{"compound": "a-InGaZnO₄", "system": "reaction Zn-O + H2S → Zn-SH + H-O of one molecule with one Zn-O bond, lowest obtained in a survey of bonds of the same type", "method": "r2SCAN+rVV10", "remark": "barely checked against measurements; a learned potential made the glass; probably about 0.2 eV too low, to judge by coupled cluster on molecules; the search is unsure in glasses with a metal; the molecule may have easier ways to react; the attacked bond doesn't fully break", "E(TS) − E(free molecule) − E(empty glass) [eV]": 1.16}
{"compound": "Sc–N bond cleavage in Sc(OH)₂(H₂O)-NHSc(OH)₂(H₂O) (a cluster model of ScN) by H₃PO₄ in aqueous solution", "system": "3 additional explicit waters, etchant concentration 1 mol/L, via initial coordination of the entering group to the metal", "method": "LC-ωPBE-D3(BJ)/SMD//B3LYP-D4", "remark": "this method missed its lab check; includes the metal's uptake of water; the metal may hold too few waters; forms with a further bridge, which can be much lower, were left out", "relative Gibbs energy of the pre-reactive complex (25 °C, separated reactants as zero) [kJ/mol]": -118.2, "relative Gibbs energy ΔG of the intermediate (bond uncleaved, incoming non-water group bound to the metal, 25 °C, separated reactants as zero) [kJ/mol]": -154.5, "Gibbs free energy ΔG at 25 °C of the second transition state, in which the Sc–N bond breaks and H is transferred, referenced to infinitely separated reactants [kJ/mol]": -91.5}
{"compound": "aminated monoclinic HfO2(001), with 3.8 bridging NH2 and 3.8 bridging OH per nm²", "system": "O atom (bonded to C, and to Hf of the surface; accepting an H bond from N) of intact adsorbed HCOOH, coverage 0.95 per nm²", "method": "r2SCAN on r2SCAN+rVV10 geometries", "remark": "the surface is metastable, as it has a lower form; at best metastable, as a reacted form is lower", "Bader effective charge of oxygen in the ground state [e]": -1.23}
{"compound": "bilayer of BiTeBr (Br-Bi-Te from the bottom) on BiTeBr (Te-Bi-Br from the bottom) in AbC CbA stacking", "system": "stacking notation starts at the bottom, capitals mark anions", "method": "HSE06-D3(BJ) on r2SCAN+rVV10 geometries", "remark": "not checked against measurements; sensitive to the layer spacing, which this method didn't relax", "ΔE vs. AbC AcB stacking [meV per unit cell]": 111.62}
{"compound": "interstitial H near the interface of pseudomorphic In0.5Ga0.5P on GaAs(001)", "system": "0.4 Å into the GaAs from interface 1, bonded to 1 P at charge +1, bonded to 1 Ga at charge -1", "method": "HSE06 hybrid DFT", "remark": "one site in one model; shallow levels aren't counted; its depth differs with its charge", "equilibrium trap charge state with the Fermi level at E_v of GaAs [e]": 1, "favored charge state under n-type-limit conditions, E_F = E_C of GaAs [e]": -1}
{"compound": "a shorted capacitor of polar (Pca21) Hf0.5Zr0.5O2 (001) between Hf-ended HfN(111) electrodes", "system": "8 cation planes thick, ordered alloy, rock-salt HfN strained to fit the film, abrupt single-domain model, polarization counted from cubic fluorite", "method": "PBEsol with a finer k-mesh on r2SCAN+rVV10 geometries", "remark": "the same calculation in r2SCAN+rVV10 missed its lab check; the electrode is strained by up to 5.3%; includes any change in the interface's bonding", "Δφ_Bn on switching P from pointing toward the electrode to pointing away from it [eV]": 0.47}
{"compound": "IrO2", "space_group": "P42/mnm", "system": "Ta migration by the vacancy mechanism, on Ir's site, paired with a vacancy of Ir", "method": "r2SCAN meta-GGA", "remark": "this method missed its lab check; a lower path may be missing", "extrinsic diffusion activation energy (fixed vacancy concentration) [eV]": 4.50}
{"compound": "the gas-phase protolysis MoCl4 + HBr → MoBrCl3 + HCl", "method": "transition-state theory with Eckart tunneling on ωB97M-V//ωB97X-D3(BJ)", "remark": "this method missed its lab check on rates", "log10 of the per-collision reaction probability at 100 °C in the high-pressure limit": -11.1, "log10 of the per-collision reaction probability at 200 °C in the high-pressure limit": -9.4, "log10 of the per-collision reaction probability at 300 °C in the high-pressure limit": -8.2, "log10 of the per-collision reaction probability at 400 °C in the high-pressure limit": -7.4}
{"compound": "GaN(10-10) (clean surface)", "system": "C atom (in C4H13N2Si; bonded to 3 H and N; C-N 1.45 Å; one of 2 alike) of reacted SiH(NMe2)3 (split into C4H13N2Si (on Ga and N) and C2H6N (on Ga)), adsorbate coverage of 1.01 per nm²", "method": "r2SCAN+rVV10", "remark": "other products may be lower", "d_min(C–H) [Å]": 1.09, "largest bonded C–H distance [Å]": 1.10, "height z (z = 0 at the top heavy atom of the adsorbate-free surface) [Å]": 2.8}
{"compound": "the aqueous cleavage of the Si-Br bond of Si(SiH3)3-Br (a cluster model of silicon after a halogen's etch) by acid hydrolysis with H3O⁺", "system": "2 further explicit waters, etchant at 1 mol/L, associative path", "method": "PBE0-D3(BJ)/SMD//B3LYP-D4", "remark": "this method missed its lab check; rough, as its top isn't a saddle; probably too high, as the hydronium must stay beside the bond", "activation free energy at 25 °C (largest rise from the reactants or any earlier minimum) [kJ/mol]": 81.9, "log10 of the per-bond transition state theory rate in s⁻¹ at 25 °C in 1 M etchant": -1.6}
{"compound": "4H-SiC", "space_group": "P63mc", "system": "Al on Si's site next to O on C's site, 4H polytype, charge 0, spin 1/2, on the hexagonal site of C and the quasi-cubic site of Si, about C1 symmetry, nucleus: Si with 3 C at 1.85 to 1.86 Å, with the most spin", "method": "DD-PBE0 on HSE06 geometries", "remark": "the isotropic part lacks core polarization", "isotropic hyperfine interaction with the ²⁹Si nucleus [MHz]": -329, "silicon-29 dipolar hyperfine coupling constant (A∥ − A_iso)/2 [MHz]": -61.6}
{"compound": "Si on Hf's site near the interface of monoclinic HfO2(001) on amorphous SiO2", "system": "5.8 Å into the monoclinic HfO2 from interface 1, at a site bonded to 7 O, Fermi level at the VBM of monoclinic HfO2, against Si and hcp Hf", "method": "HISS", "remark": "one site in one model; a hybrid's energy for a metal is a doubtful reference; not checked against measurements", "ΔE_f, charge state 0 [eV]": 4.82, "ΔE_f, charge state -1 [eV]": 10.40, "ΔE_f, charge state -2 [eV]": 16.19}
{"compound": "C2H6 adsorbed on Al/Cu-terminated η2-CuAl(001) (axes b < c < a)", "method": "optB88-vdW//rev-vdW-DF2", "remark": "the same calculation in rev-vdW-DF2 missed its lab check on binding energies", "harmonic-oscillator adsorption free energy at 10 Pa, 200 °C [eV]": 0.66, "harmonic-oscillator adsorption free energy at 10 Pa, 300 °C [eV]": 0.84, "harmonic-oscillator adsorption free energy at 10 Pa, 400 °C [eV]": 1.01}
{"compound": "H/Si(110) (H-capped everywhere but the reacting site)", "system": "band of the bend of SiH bonded to three Si (2 modes per cell) at the reacting site after the step Cl* + H* → HCl(g) (at two top atoms that face each other across a trough (Ge-Cl and Ge-H)), cell area 1.3 nm²", "method": "DFT (PBEsol)", "remark": "the product may have lower forms", "intensity-weighted average harmonic wavenumber [1/cm]": 579}
{"compound": "hydroxylated anatase TiO2(001), with 4.7 terminal OH per nm²", "system": "reaction OH* + MeSO3H → O3SMe* + H2O (surface group's replacement), 1.28 nm² cell", "method": "r2SCAN+rVV10", "bond distance of the new Ti-O bond in the product state [Å]": 2.02}
{"compound": "monoclinic HfO₂(010) sandwiched between W(110) electrodes with 5.6 additional O atoms/nm²", "system": "O atom (bonded to 3 Hf at 2.02 to 2.12 Å; 2.2 Å from the defect's centre; 3.8 Å into the monoclinic HfO2(010) from the electrode's outer plane) at an O vacancy (1.9 Å into the monoclinic HfO2(010) from the electrode's outer plane) in a stack", "method": "r2SCAN ΔSCF", "remark": "atoms' shifts narrowly missed their lab check; one small model of the interface", "defect-induced shift in the O 1s binding energy of the same atom [eV]": 0.28}
{"compound": "wurtzite AlN", "space_group": "P63mc", "system": "Cr on Al's site, net spin 1 μB at charge +2 and 2 μB at charge +1", "method": "DD-r2SCAN", "remark": "such values missed their lab check", "Franck–Condon relaxation energy in charge state +2 after a vertical transition from charge state +1 [eV]": 0.74, "dimensionless Huang–Rhys coupling constant S for the defect relaxing in charge state +2 from its charge +1 geometry": 8.2, "1D effective phonon energy ħΩ, charge +2, +2/+1 CCD [meV]": 84, "Franck–Condon relaxation energy in charge state +1 after a vertical transition from charge state +2 [eV]": 0.79, "dimensionless Huang–Rhys coupling constant S for the defect relaxing in charge state +1 from its charge +2 geometry": 8.8, "1D effective phonon energy ħΩ, charge +1, +2/+1 CCD [meV]": 84}
{"compound": "non-crystalline In–Ga–Zn oxide with [In]:[Ga]:[Zn] = 10:1:1", "system": "random O atom, without defects", "method": "LAK with a full core hole on r2SCAN geometries", "remark": "such values missed their lab check; a learned potential made the glass", "mean O K-edge absorption onset over the 14 sites bonded to 3 In (cross-section threshold 0.25 Mb, 1 eV broadening, calibrated to the measured ZnO peak) [eV]": 531.15, "onset energy of oxygen K-shell absorption (0.25 Mb crossing, 1 eV spectral broadening, calibrated with the measured ZnO peak, average of the 7 atoms with bonds to 3 In and 1 Ga) [eV]": 531.93, "onset energy of oxygen K-shell absorption (0.25 Mb crossing, 1 eV spectral broadening, calibrated with the measured ZnO peak, average of the 6 atoms with bonds to 3 In and 1 Zn) [eV]": 531.58, "mean O K-edge absorption onset over the 19 sites bonded to 4 In (cross-section threshold 0.25 Mb, 1 eV broadening, calibrated to the measured ZnO peak) [eV]": 531.48, "site-averaged O K-edge XANES centroid (56 sites, range 528–548 eV, broadening 1 eV, aligned to the experimental ZnO peak) [eV]": 538.29, "centre of gravity of the oxygen K-edge X-ray absorption from 528 to 548 eV, with 1 eV broadening and the energy scale set by the measured ZnO peak, smallest of 56 site values [eV]": 537.77}
{"compound": "bare (0001)-oriented cobalt surface", "system": "ordered monolayer of the phosphonic acid C10H6F17O3P (R-PO(OH)2 → RPO3H* + ½ H2, R = 1H,1H,2H,2H-perfluorodecyl), 2.72 × 10¹⁴ molecules/cm², 1 per cell", "method": "optB88-vdW on rev-vdW-DF2 geometries", "remark": "not checked against measurements", "per-molecule reaction energy ΔE_r (from the uncoated surface and gaseous reactant, ΔE_r < 0 favorable) [eV]": -2.40}
{"compound": "α-cristobalite SiO₂(101) slab bearing 4.9 single silanols (≡Si-OH) per square nanometer of surface", "system": "gain peak (mostly the O-H stretch of hydrogen-bonded OH bonded to Hf and Si) in the infrared difference spectrum (after less before, reacting groups only, field normal to the surface, 20 cm-1 line width) of the step O-Hf(C5H5)(OH)2* + H2O → O-Hf(OH)3* + CpH (earlier: HfCp(NMe2)3 binds at O-H and loses NMe2 as HNMe2, then H2O replaces the grafted group's NMe2 with OH, releasing HNMe2 (twice)), cell area 1.6 nm²", "method": "r2SCAN+rVV10", "remark": "not checked against measurements; the product may have lower forms", "IR intensity increase ΔI per cell, as one line of the same peak height [km/mol]": 150}
{"compound": "C on Si's site near the interface of SiO2 on Si3N4", "system": "1.8 Å into the amorphous SiO2 from interface 2, at a site bonded to 1 N + 3 O", "method": "HSE06 hybrid DFT", "remark": "one site in one model; includes a wider rearrangement of the stack; its depth differs with its charge; this method missed its lab check; includes rebonding", "mass-weighted distortion ΔQ (0/-2) [amu^½ Å]": 18.1}
{"compound": "beryllium-doped 3C-SiC (F-43m) with [Be_Si] = 7.6×10²⁰ cm⁻³ (1.56% of that sublattice)", "system": "regular array of uncharged dopant atoms, r2SCAN-optimized cell of the undoped host, site point group 3m, spin-orbit effects omitted", "method": "LAK on r2SCAN geometries", "remark": "the same calculation in HSE06 missed its lab check; another form is close in energy, and other methods may prefer it; the mass is rough, as the band is strongly mixed", "optical m* for p-type carriers [m₀]": 0.816, "intraband plasma frequency [eV]": 1.13}
{"compound": "substitutional As at a Si site of the coincidence interface joining Si-terminated CoSi₂(111) to body-centred cubic Ta(110)", "system": "most compressed Si site substituted, 1.22 nm² of interface per solute atom, supercell of 5:8 surface unit cells, rotated 24.7°, strain on Ta 0.5% and -1.5%", "method": "r2SCAN meta-GGA", "remark": "not checked against measurements; an idealized interface, with no sites tried inside the Ta", "E_seg vs. substitutional solute in bulk CoSi₂ (E_seg < 0: segregation favored) [eV]": 0.29}
{"compound": "Ca-Hf co-doped wurtzite AlN with 16.7% Ca and 16.7% Hf on the cation sites", "system": "(0001) layer under equibiaxial strain of 0%, one Al₃₂Ca₈Hf₈N₄₈ special quasi-random cell, domain-wall-free polarity inversion through the h-BN-like layered structure", "method": "r2SCAN+rVV10", "remark": "this method missed its lab check; real films switch at far lower fields", "intrinsic coercive field from the maximum slope of the switching path, forward [MV/cm]": 27.7, "intrinsic coercive field from the maximum slope of the switching path, backward [MV/cm]": 27.8}